Simulation summary

α-aluminum oxide, Zn-Zr pair (ZnAl–ZrAl), charge +1, spin 1/2, about C1 symmetry, nucleus: O with 3 Al at 1.86 to 2.02 Å, with the most spin by HSE → p-projected spin magnetization within the atom's PAW sphere 0.566 electrons